crystal & space group & method & shortest interatomic distance d_min [angstrom] \\
\hline
SnZnAsSb & #9 & HSE06 & 2.487 \\
Mo2V6Nb & #12 & r2SCAN & 2.562 \\